When Cs3KS4 (Pmm2) is calculated with r²SCAN+rVV10, the formation energy is -1.1 eV atom⁻¹.
We ran HSE06 on Li2MgGeO4 (#31) and found that its formation energy is -2.3 eV atom⁻¹.
When ZnTa2O6 (#44) is calculated with r²SCAN+rVV10, the formation energy is -2.8 eV atom⁻¹.
When Y2PdSe (#63) is calculated with r²SCAN+rVV10, the formation energy is -1.5 eV atom⁻¹.
We ran r²SCAN on Ti3MoB4 (#6) and found that its formation energy is -0.9 eV atom⁻¹.
When La5ZnPb3 (P63/mcm) is calculated with r²SCAN, the formation energy is -0.7 eV atom⁻¹.
When SrLa3Te4 (#65) is calculated with r²SCAN+rVV10, the formation energy is -1.9 eV atom⁻¹.
We ran r²SCAN on MgFeCrO4 (#74) and found that its formation energy is -2.3 eV atom⁻¹.